Simulation summary

- La2Co3AgSi4 [C222]: r2SCAN meta-GGA theoretical density 6.550 g/cm^3, average nearest-neighbour interatomic distance 2.485 Å, lattice constant a 5.892 Å, b 9.872 Å, lattice parameter c 5.883 Å, average distance from Ag to its 4 nearest neighbors 2.524 Å
- tetragonal Au2ZnGeSe4 [I-4]: r2SCAN meta-GGA theoretical density 7.187 g/cm^3, average nearest-neighbour interatomic distance 2.464 Å, lattice constant a 5.901 Å, lattice parameter c 11.25 Å, average distance from Au to its 4 nearest neighbors 2.602 Å
- tetragonal ScTi2TaO8 [I-4m2]: r2SCAN meta-GGA theoretical density 5.296 g/cm^3, average nearest-neighbour interatomic distance 1.840 Å, lattice constant a 6.673 Å, lattice parameter c 6.331 Å, avg. NN distance at the Sc site (8 neighbors) 2.269 Å
- Ba2Ga2O5 [Imma]: DFT (PBEsol) theoretical density 6.402 g/cm^3, average nearest-neighbour interatomic distance 2.073 Å, lattice constant a 5.745 Å, b 15.26 Å, lattice parameter c 5.849 Å, average distance from the Ga site to the atoms in its nearest-neighbour shell 1.984 Å
- orthorhombic ZrTaZn [Imma]: r2SCAN meta-GGA theoretical density 10.02 g/cm^3, average nearest-neighbour interatomic distance 2.782 Å, lattice constant a 5.169 Å, b 5.410 Å, lattice parameter c 8.003 Å, avg. NN distance at the Zn site (6 neighbors) 2.728 Å
- monoclinic Sn5GeSi2C2 [Cm]: r2SCAN meta-GGA theoretical density 5.530 g/cm^3, average nearest-neighbour interatomic distance 2.285 Å, lattice constant a 20.54 Å, b 3.973 Å, lattice parameter c 5.707 Å, conventional-cell β 105.8 degrees
- monoclinic GaSbSeTe2 [C2/m]: r²SCAN+D3(BJ) theoretical density 5.632 g/cm^3, average nearest-neighbour interatomic distance 2.580 Å, lattice constant a 21.66 Å, b 4.186 Å, lattice parameter c 6.841 Å, conventional-cell β 92.16 degrees
- monoclinic Hg2Mn2S3Te [Pm]: r2SCAN meta-GGA theoretical density 6.133 g/cm^3, average nearest-neighbour interatomic distance 2.459 Å, lattice constant a 6.359 Å, b 4.002 Å, lattice parameter c 7.820 Å, conventional-cell β 91.56 degrees
- cubic ZrRuNiZn [F-43m]: r2SCAN meta-GGA theoretical density 8.973 g/cm^3, average nearest-neighbour interatomic distance 2.669 Å, lattice constant a 6.164 Å, avg. NN distance at the Zn site (8 neighbors) 2.669 Å
- hexagonal LiBaAs [P63/mmc]: r2SCAN meta-GGA theoretical density 4.447 g/cm^3, average nearest-neighbour interatomic distance 2.934 Å, lattice constant a 4.621 Å, lattice parameter c 8.852 Å, avg. NN distance at the As site (3 neighbors) 2.668 Å
- trigonal SnGe3S4 [P3m1]: rVV10 theoretical density 3.835 g/cm^3, average nearest-neighbour interatomic distance 2.507 Å, lattice constant a 7.349 Å, lattice parameter c 4.303 Å, avg. NN distance at the S site (3 neighbors) 2.537 Å
- trigonal TiTa2V3N6 [P3m1]: r2SCAN meta-GGA theoretical density 9.407 g/cm^3, average nearest-neighbour interatomic distance 2.113 Å, lattice constant a 2.839 Å, lattice parameter c 16.35 Å, avg. NN distance at the V site (6 neighbors) 2.092 Å
- Cd2MnICl5 [Cm]: r²SCAN+rVV10 theoretical density 4.068 g/cm^3, average nearest-neighbour interatomic distance 2.594 Å, lattice constant a 6.713 Å, b 11.45 Å, lattice parameter c 6.200 Å, conventional-cell β 90.41 degrees
- NaCaLaBr6 [P3]: r2SCAN meta-GGA theoretical density 4.443 g/cm^3, average nearest-neighbour interatomic distance 3.058 Å, lattice constant a 8.018 Å, lattice parameter c 4.573 Å, avg. NN distance at the Br site (12 neighbors) 3.462 Å
- trigonal LaLuCN2O2 [P3m1]: HSE06 hybrid DFT theoretical density 6.129 g/cm^3, average nearest-neighbour interatomic distance 1.814 Å, lattice constant a 3.825 Å, lattice parameter c 8.253 Å, avg. NN distance at the Lu site (4 neighbors) 2.255 Å
- tetragonal MgCdSi2Sb4 [I-4]: r2SCAN meta-GGA theoretical density 4.664 g/cm^3, average nearest-neighbour interatomic distance 2.649 Å, lattice constant a 6.365 Å, lattice parameter c 11.95 Å, average distance from Sb to its 4 nearest neighbors 2.705 Å
- PSeBr [R3m]: rev-vdW-DF2 theoretical density 4.367 g/cm^3, average nearest-neighbour interatomic distance 2.601 Å, lattice constant a 3.651 Å, lattice parameter c 18.76 Å, avg. NN distance at the P site (6 neighbors) 2.640 Å
- VRh7 [Fm-3m]: r2SCAN meta-GGA theoretical density 11.79 g/cm^3, average nearest-neighbour interatomic distance 2.678 Å, lattice constant a 7.574 Å, avg. NN distance at the V site (12 neighbors) 2.678 Å
- HfTi2C2 [Immm]: r2SCAN meta-GGA theoretical density 7.523 g/cm^3, average nearest-neighbour interatomic distance 2.151 Å, average distance from C to its 6 nearest neighbors 2.183 Å
- cubic Fr2LuAgI6 [Fm-3m]: r2SCAN meta-GGA theoretical density 5.677 g/cm^3, average nearest-neighbour interatomic distance 3.238 Å, lattice constant a 12.04 Å, average distance from I to its 2 nearest neighbors 3.009 Å
- rhombohedral MgZn3Te4 [R3m]: HSE06 hybrid DFT theoretical density 5.031 g/cm^3, average nearest-neighbour interatomic distance 2.675 Å, lattice constant a 4.394 Å, lattice parameter c 43.29 Å, avg. NN distance at the Mg site (4 neighbors) 2.758 Å
- trigonal Ca2SnTe3 [P-3m1]: r2SCAN meta-GGA theoretical density 4.899 g/cm^3, average nearest-neighbour interatomic distance 3.200 Å, lattice constant a 4.520 Å, lattice parameter c 11.14 Å, avg. NN distance at the Te site (6 neighbors) 3.203 Å
- rhombohedral MoTe3S8 [R-3m]: r²SCAN+rVV10 theoretical density 4.305 g/cm^3, average nearest-neighbour interatomic distance 2.548 Å, lattice constant a 7.489 Å, lattice parameter c 17.52 Å, average distance from Te to its 6 nearest neighbors 2.653 Å, average distance from Mo to its 6 nearest neighbors 2.471 Å
- tetragonal GaBN2 [P-4m2]: r2SCAN meta-GGA theoretical density 5.349 g/cm^3, average nearest-neighbour interatomic distance 1.708 Å, average distance from B to its 4 nearest neighbors 1.645 Å, average distance from Ga to its 4 nearest neighbors 1.898 Å